mBJ run on orthorhombic Sr3GeO [Pnma], ε_biax = -0.75% in the (001) plane finished: calculated band gap = 0.7 eV
r2SCAN+D3(BJ) run on C2Cl4N3P [Cmcm], -0.75% biaxial strain in the (010) plane finished: calculated band gap = 4.0 eV
PBEsol run on trigonal TiMnCrO6 [P312], sheared by +2.4% between the [0001] and [1-100] axes (remark: not the ground state) finished: net magnetic moment μ = 0.6 Bohr magnetons per atom
HSE06 run on hexagonal MgNi2Al [P63/mmc] (remark: without LO-TO splitting) finished: highest optical phonon frequency at Γ = 347 cm^-1
r2SCAN run on orthorhombic Nb6V5Ni [Immm] finished: density of states within about 0.4 eV of the Fermi energy = 1.207 states/eV per atom, G_VRH = 30.99 GPa, E_VRH = 87.98 GPa, Poisson's ratio νH in the Hill approximation = 0.420, longitudinal acoustic velocity (polycrystalline average) = 5.358 km s⁻¹, polycrystalline transverse sound velocity = 1.993 km s⁻¹
PBEsol run on rhombohedral PdCo2RhO6 [R3], R3-ordered, unlike-pair fraction 25% finished: net magnetic moment μ = 0.1 Bohr magnetons per atom
optB88-vdW run on trigonal Sr6Pt2Au [P-31m], ε_biax = -1.2% in the (0001) plane (remark: doubtful: the k-mesh, or the interpolation on it, may be too coarse) finished: density of states within about 0.2 eV of the Fermi energy = 0.478 states/eV per atom
r2SCAN run on monoclinic Pb7S5Se2 [C2/m] finished: average volume per atom = 27 A^3/atom